DFT results

formula & symmetry & system & theory & remark & result \\
\hline
clean Ta(110) surface & - & surface Ta atom (bonded to H and 10 Ta; level with the adsorbate-free surface's top heavy atom; one of 2 alike) beside reacted HF (split into F (on Ta) and H (on Ta)), adsorbate coverage of 0.81 per nm² & r²SCAN on r²SCAN+rVV10 geometries & other products may be lower & net Bader charge of the tantalum atom in the ground state 0.09 e; Bader charge of Ta with the core hole (hole charge included) -0.61 e; range of initial-state Ta 4f7/2 core-level shifts among like atoms (max − min) 0.14 eV \\
Hf1 O4 Zr1 & Pc & Ta on the Hf site adjacent to C on the O site (Ta(Hf)–C(O)), polar orthorhombic phase, Hf and Zr in alternate (001) planes, charge -1, on the O site with 2 Hf at 2.12 to 2.24 Å and 2 Zr at 2.15 to 2.26 Å, atom: Ta with 1 C at 1.94 Å and 6 O at 2.00 to 2.29 Å, part of the defect & DFT (r2SCAN) & - & net Bader charge on Ta in the ground state 2.66 e \\